With r2SCAN meta-GGA, we obtain for PbSiAs2 in I-42d, #122 a volumetric mass density of 6.346 g/cm3, an average distance from each atom to its closest neighbor of 2.523 Å, a cell parameter a of 6.924 Å, a cell length c of 8.408 Å and a ⟨d⟩ from the Pb site to its 4 NNs of 3.040 Å.
With r2SCAN meta-GGA, we obtain for CaSiP2 in I-42d, #122 a volumetric mass density of 2.495 g/cm3, an average distance from each atom to its closest neighbor of 2.401 Å, a cell parameter a of 6.594 Å, a cell length c of 7.967 Å and an average distance between Ca and its 4 nearest neighbours of 2.895 Å.
Calculations on Ga2At3 in I41/amd, #141 with DFT (PBEsol) yield a volumetric mass density of 7.345 g/cm3, an average distance from each atom to its closest neighbor of 3.278 Å, a cell parameter a of 6.505 Å, a cell length c of 16.44 Å and a ⟨d⟩ from the Ga site to its 11 NNs of 3.650 Å.
Calculations on IrNiGe2 in Pmc21, #26 with r2SCAN meta-GGA yield a volumetric mass density of 11.36 g/cm3, an average distance from each atom to its closest neighbor of 2.390 Å, a cell parameter a of 3.524 Å, a b-axis lattice constant of 6.027 Å, a cell length c of 5.455 Å and a ⟨d⟩ from the Ir site to its 10 NNs of 2.661 Å.
Calculations on SnGe3 in Imm2, #44 with r2SCAN meta-GGA yield a volumetric mass density of 5.421 g/cm3, an average distance from each atom to its closest neighbor of 2.513 Å, a cell parameter a of 4.163 Å, a b-axis lattice constant of 13.73 Å, a cell length c of 7.214 Å and an average distance between Ge and its 4 nearest neighbours of 2.534 Å.
With r2SCAN meta-GGA, we obtain for LuBiO3 in R-3, #148 a volumetric mass density of 9.643 g/cm3, an average distance from each atom to its closest neighbor of 2.202 Å, a cell parameter a of 5.924 Å and a ⟨d⟩ from the Lu site to its 6 NNs of 2.245 Å.
Calculations on La2Ir2Ni in Immm with r2SCAN meta-GGA yield a volumetric mass density of 11.40 g/cm3, an average distance from each atom to its closest neighbor of 2.714 Å, a cell parameter a of 4.278 Å, a b-axis lattice constant of 5.674 Å, a cell length c of 8.652 Å and a ⟨d⟩ from the Ni site to its 4 NNs of 2.541 Å.
With r2SCAN meta-GGA, we obtain for LuSe2 in C2/m, #12 a volumetric mass density of 7.314 g/cm3, an average distance from each atom to its closest neighbor of 2.647 Å, a cell parameter a of 9.311 Å, a b-axis lattice constant of 4.319 Å, a cell length c of 7.549 Å and a cell angle beta (conventional cell) of 95.25 °.
Calculations on CuAgO2 in Pmna, #53 with DFT (PBEsol) yield a volumetric mass density of 6.857 g/cm3, an average distance from each atom to its closest neighbor of 1.963 Å, a cell parameter a of 5.183 Å and a ⟨d⟩ from the Cu site to its 4 NNs of 1.897 Å.
Calculations on Ga4Al2AsP5 in Cm, #8 with r2SCAN meta-GGA yield a volumetric mass density of 3.752 g/cm3, an average distance from each atom to its closest neighbor of 2.368 Å, a cell parameter a of 20.13 Å, a b-axis lattice constant of 3.876 Å, a cell length c of 6.384 Å and a cell angle beta (conventional cell) of 90.03 °.
Calculations on β-SrGeP2O8 with r2SCAN meta-GGA yield a volumetric mass density of 3.971 g/cm3, an average distance from each atom to its closest neighbor of 1.645 Å, a cell parameter a of 7.851 Å, a b-axis lattice constant of 5.091 Å, a cell length c of 7.349 Å and a cell angle beta (conventional cell) of 94.30 °.
With DFT (PBEsol), we obtain for In2Sb in C2/m a volumetric mass density of 7.375 g/cm3, an average distance from each atom to its closest neighbor of 3.182 Å, a cell parameter a of 11.75 Å, a b-axis lattice constant of 3.959 Å, a cell length c of 7.147 Å and a cell angle beta (conventional cell) of 107.8 °.
With r2SCAN meta-GGA, we obtain for lanthanum fluoride selenide in P63mc, #186 a volumetric mass density of 5.296 g/cm3, an average distance from each atom to its closest neighbor of 2.672 Å, a cell parameter a of 4.263 Å, a cell length c of 9.436 Å and a ⟨d⟩ from the La site to its 3 NNs of 2.508 Å.
Calculations on cubic SrWO3 with r2SCAN meta-GGA yield a volumetric mass density of 8.421 g/cm3, an average distance from each atom to its closest neighbor of 2.154 Å, a cell parameter a of 3.979 Å and an average distance between W and its 6 nearest neighbours of 1.989 Å.
Calculations on Cu2MnSiSe4 in Fmm2, #42 with DFT (PBEsol) yield a volumetric mass density of 5.202 g/cm3, an average distance from each atom to its closest neighbor of 2.351 Å, a cell parameter a of 7.882 Å, a b-axis lattice constant of 7.886 Å, a cell length c of 10.80 Å and a ⟨d⟩ from the Mn site to its 4 NNs of 2.499 Å.
Calculations on Na3Ba2CaP2Bi in Amm2, #38 with r2SCAN meta-GGA yield a volumetric mass density of 4.174 g/cm3, an average distance from each atom to its closest neighbor of 3.085 Å, a cell parameter a of 4.716 Å, a b-axis lattice constant of 13.68 Å, a cell length c of 8.071 Å and a ⟨d⟩ from the Bi site to its 9 NNs of 3.236 Å.
Calculations on iridium monoboride in I41md, #109 with r2SCAN meta-GGA yield a volumetric mass density of 15.91 g/cm3, an average distance from each atom to its closest neighbor of 2.211 Å, a cell parameter a of 2.838 Å, a cell length c of 10.52 Å and a ⟨d⟩ from the Ir site to its 6 NNs of 2.213 Å.
With r2SCAN meta-GGA, we obtain for Al2Sc2Zr in I4/mmm a volumetric mass density of 3.801 g/cm3, an average distance from each atom to its closest neighbor of 2.926 Å, a cell parameter a of 3.195 Å, a cell length c of 20.12 Å and a ⟨d⟩ from the Al site to its 12 NNs of 2.971 Å.
With r2SCAN meta-GGA, we obtain for Y6P3Te2S in C2/m, #12 a volumetric mass density of 5.111 g/cm3, an average distance from each atom to its closest neighbor of 2.834 Å, a cell parameter a of 7.083 Å, a b-axis lattice constant of 12.25 Å, a cell length c of 7.238 Å and a cell angle beta (conventional cell) of 109.0 °.
With r2SCAN meta-GGA, we obtain for HfCoNiGa in Imm2, #44 (remark: doubtful: a missing or small moment may come from starting with too little spin, or none) a volumetric mass density of 11.27 g/cm3, an average distance from each atom to its closest neighbor of 2.596 Å and an average distance between Ga and its 8 nearest neighbours of 2.597 Å.
Calculations on KHTe in P21/m, #11 with DFT (PBEsol) yield a volumetric mass density of 3.155 g/cm3, an average distance from each atom to its closest neighbor of 2.129 Å, a cell parameter a of 4.755 Å, a b-axis lattice constant of 5.359 Å, a cell length c of 7.174 Å and a cell angle beta (conventional cell) of 105.1 °.
Calculations on zinc tantalate in C2, #5 with DFT (PBEsol) yield a volumetric mass density of 7.822 g/cm3, an average distance from each atom to its closest neighbor of 1.880 Å, a cell parameter a of 9.920 Å, a b-axis lattice constant of 3.844 Å, a cell length c of 6.285 Å and a cell angle beta (conventional cell) of 112.0 °.
With r2SCAN meta-GGA, we obtain for Mg6Pd2Al in P-3m1, #164 a volumetric mass density of 3.954 g/cm3, an average distance from each atom to its closest neighbor of 2.769 Å, a cell parameter a of 4.650 Å, a cell length c of 8.647 Å and a ⟨d⟩ from the Al site to its 8 NNs of 2.806 Å.
Calculations on YPdAgGe2 in I-4m2, #119 with r2SCAN meta-GGA yield a volumetric mass density of 7.930 g/cm3, an average distance from each atom to its closest neighbor of 2.624 Å, a cell parameter a of 4.186 Å, a cell length c of 10.72 Å and a ⟨d⟩ from the Ag site to its 4 NNs of 2.563 Å.
With r2SCAN meta-GGA, we obtain for Ti2HgI2Br2 in C2/m a volumetric mass density of 5.427 g/cm3, an average distance from each atom to its closest neighbor of 2.826 Å, a cell parameter a of 19.12 Å, a b-axis lattice constant of 3.599 Å, a cell length c of 6.352 Å and a cell angle beta (conventional cell) of 96.34 °.
Calculations on Ti2NbFe2Pd in I4/mmm, #139 with r2SCAN meta-GGA yield a volumetric mass density of 8.057 g/cm3, an average distance from each atom to its closest neighbor of 2.593 Å, a cell parameter a of 4.068 Å, a cell length c of 20.26 Å, an average distance between Ti and its 8 nearest neighbours of 2.616 Å and an average distance between Nb and its 8 nearest neighbours of 2.714 Å.
With HSE06 hybrid DFT, we obtain for Pb2InO3F in P4/nmm, #129 a volumetric mass density of 8.733 g/cm3, an average distance from each atom to its closest neighbor of 2.213 Å, a cell parameter a of 4.146 Å, a cell length c of 13.19 Å and an average first-shell bond length around the Pb site of 2.533 Å.
With r2SCAN meta-GGA, we obtain for Ta3GeC in Cmcm a volumetric mass density of 14.34 g/cm3, an average distance from each atom to its closest neighbor of 2.270 Å, a cell parameter a of 3.320 Å, a b-axis lattice constant of 10.58 Å, a cell length c of 8.273 Å and a ⟨d⟩ from the Ge site to its 8 NNs of 2.677 Å.
Calculations on La2AlTe in P4/mmm, #123 with r2SCAN meta-GGA yield a volumetric mass density of 5.313 g/cm3, an average distance from each atom to its closest neighbor of 3.228 Å, a cell parameter a of 4.575 Å, a cell length c of 6.456 Å and a ⟨d⟩ from the Al site to its 6 NNs of 3.233 Å.
Calculations on MgCaPt2Al2 in P-3m1, #164 with r2SCAN meta-GGA yield a volumetric mass density of 7.406 g/cm3, an average distance from each atom to its closest neighbor of 2.700 Å, a cell parameter a of 4.368 Å, a cell length c of 6.899 Å and a ⟨d⟩ from the Ca site to its 14 NNs of 3.321 Å.
With DFT (PBEsol), we obtain for strontium digallide in P63/mmc, #194 a volumetric mass density of 5.387 g/cm3, an average distance from each atom to its closest neighbor of 2.829 Å, a cell parameter a of 4.552 Å, a cell length c of 7.802 Å and a ⟨d⟩ from the Sr site to its 14 NNs of 3.369 Å.
Calculations on CdHg2Se3 in Cmc21, #36 with r2SCAN meta-GGA yield a volumetric mass density of 7.077 g/cm3, an average distance from each atom to its closest neighbor of 2.662 Å, a cell parameter a of 13.07 Å, a b-axis lattice constant of 7.551 Å, a cell length c of 7.135 Å and an average distance between Se and its 4 nearest neighbours of 2.671 Å.